Calculated properties

## InGaZnO4 in a low-density amorphous state at 5.53 g/cm³, Ga atom (neighbours O at 1.89, 1.90, 1.92, 1.95 and 1.95 Å; nearest metal Zn at 2.72 Å), no defects, quench #7
LAK ΔSCF on r2SCAN geometries results
remark: not checked against measurements; a learned potential made the glass
Ga 2p BE shift vs. mean Ga BE of the defect-free film: -0.11 eV